Calculated properties

HSE06 gives Ga on P's site in zinc-blende InP (F-43m) (charge +3, spin 1/2, about Cs symmetry, nucleus: In with 4 P at 2.54 to 2.58 Å, 6.51 Å from the atom with the most spin, mean of 2 alike) (remark: this charge is never the stable one) a net spin on the atom (in its Voronoi cell) of 0.007 electrons, a net s spin on the atom (in its PAW sphere) of 0.001 electrons, a net p spin on the atom (in its PAW sphere) of 0.006 electrons and a net d spin on the atom (in its PAW sphere) of 0.003 electrons.
HSE06 on r2SCAN geometries gives a Zn atom (bonded to 4 O; to 5 O without the defect; 2.45 Å from the defect) at an O vacancy with one H 2.5 Å away (charge -1; as H on metal; the missing O was bonded to 2 Ga and 2 Zn; the metals nearest to the vacant site are Zn at 1.6 Å, Ga at 2.1 Å, Ga at 2.2 Å, Zn at 2.4 Å and Ga at 3.6 Å) in a-Ga-Zn-O (cation ratio Ga:Zn = 2:1) (remark: such values missed their lab check; a learned potential made the glass; metals trap two of the electrons) a quadrupole coupling C_Q of ⁶⁷Zn of -25.5 MHz.
optB88-vdW//rev-vdW-DF2 gives the dissociation step O₂(a) → 2 O(a) over Ir(111) with a Cp ligand density of 1.9 nm⁻² (simulation cell of 1.61 nm² in the surface plane) (remark: not checked against measurements; an adsorbed state may be short-lived; the layer has a lower arrangement that the search missed) a reaction energy (each species adsorbed separately) of -2.24 eV.
LAK on r2SCAN geometries predicts that a Ga atom (bonded to 4 O at 1.83 to 1.90 Å) in amorphous In-Ga oxide (In:Ga = 1:5) (defect-free, quenched sample 6) (remark: such values missed their lab check; a learned potential made the glass) has a quadrupole coupling C_Q of ⁷¹Ga of 14.9 MHz.
PBEsol ΔSCF on r2SCAN geometries predicts that a substitutional arsenic impurity at the selenium site (AsSe) in zincblende SeZn (charge -1, atom: Zn with 1 As at 2.36 Å and 3 Se at 2.49 Å, 2.4 Å from the defect) (remark: such values missed their lab check, which had only other elements) has a core-level Zn 2p binding-energy shift (relative to the perfect crystal) of -0.73 eV.
LAK on r2SCAN geometries predicts that an O atom (bonded to 3 In and 1 Zn; 2.83 Å from the defect) at interstitial H (charge -1; as H on metal; nearest metals Zn at 1.7 Å, In at 1.9 Å, In at 2.3 Å, In at 3.1 Å and In at 3.4 Å) in a-In-Zn-O (cation ratio In:Zn = 5:1) (remark: such values missed their lab check; a learned potential made the glass; usually not the lowest form at this charge) has a quadrupole coupling C_Q of ¹⁷O of -1.68 MHz.
rev-vdW-DF2 on r2SCAN+rVV10 geometries gives the reaction Ge-S + HBr → Ge-Br + H-S of one molecule with one Ge-S bond in amorphous phase of GeS₂ (scission of a representative 2.21 Å bond, with 4 S around the attacked germanium and 2 Ge subtending 98° at the leaving sulfur) (remark: the same calculation in r2SCAN+rVV10 missed its lab check on reaction energies; a learned potential made the glass; other bonds change too) a reaction energy (from the free gas and the empty glass, negative if favourable) of -0.09 eV.
r2SCAN predicts that Mg on Ga's site next to a vacancy of Ga in beta-Ga2O3 (C2/m) (on the Ga site with 4 O neighbours at a mean 1.84 Å and the Ga site with 6 O neighbours at a mean 2.00 Å, net spin 2 μB at charge -2 and 1 μB at charge -3, in a metastable form at charge -3) (remark: the pair isn't bound at some charges; its two charges lie on unlike sites; such barriers missed their lab check, and real ones can be far lower) has a classical capture barrier from the configuration-coordinate curves (electron capture at charge -2) of 0.03 eV and a Marcus capture barrier (electron capture at charge -2) of 0.02 eV.
LC-ωPBE-D3(BJ)/SMD//B3LYP-D4 predicts that the breaking of the silicon–oxygen bond of Si(OSiH₃)₃-OSiH₃, a cluster mimicking SiO₂, by the F⁻ anion with the NH₄⁺ cation in water (3 extra explicit H2O, [preassociated etchant] = 1 M, associative mechanism) (remark: this method missed its lab check) has a Gibbs energy of the reactant complex relative to the separated reactants (25 °C) of 37.5 kJ/mol, a Gibbs energy of the first transition state relative to the separated reactants (Si-F forms, 25 °C) of 47.8 kJ/mol, a Gibbs energy of the intermediate relative to the separated reactants (adduct, 25 °C) of 31.9 kJ/mol, a Gibbs energy of the second transition state relative to the separated reactants (Si-O breaks, 25 °C) of 83.0 kJ/mol and a Gibbs energy of the product complex relative to the separated reactants (25 °C) of 48.2 kJ/mol.
LDA predicts that Pca2₁ HfO₂ with Al on 12.5% and Mo on 6.25% of the cation sites (unstressed, one Hf₂₆Al₄Mo₂O₆₄ SQS, uniform polarization inversion, SA-type oxygen displacement across the cation planes, Pbcm structure on the path) (remark: the same calculation in r2SCAN+rVV10 missed its lab check; real films switch at far lower fields) has an intrinsic coercive field from the path's steepest slope (forward) of 14.8 MV/cm and an intrinsic coercive field from the path's steepest slope (backward) of 16.4 MV/cm.
r2SCAN predicts that O on C's site at the perfect 60° dislocation in C (Fd-3m) (Burgers vector 1/2⟨110⟩, line along ⟨110⟩, glide plane (111), core structure: glide set, with a 5/7 ring and its core atoms paired along the line, one defect per 10.1 Å of line) has a distance from O to its nearest atom (in the bulk, charge 0) of 1.42 Å, a Löwdin charge of O (in the bulk, charge 0) of -0.28 e and a relaxation volume (in the bulk, charge 0) of 4.3 Å³.
r2SCAN ΔSCF on r2SCAN+rVV10 geometries gives a surface Zr atom (bonded to 6 O; 0.9 Å below the adsorbate-free surface's top heavy atom) beside reacted acetylacetone (enol) (split into C5H7O2 (on Zr) and H (on O)) on bare monoclinic ZrO2(001) (coverage 0.93 per nm²) (remark: its lab check passed, but had no case like this; the surface is metastable, as it has a lower form; its calibration, in a metal, may not carry over; other products may be lower; less sure for a transition metal in a compound) a core-level Zr 3d5/2 binding energy (from the vacuum level of the adsorbate-free surface, calibrated to one measured line) of 187.17 eV.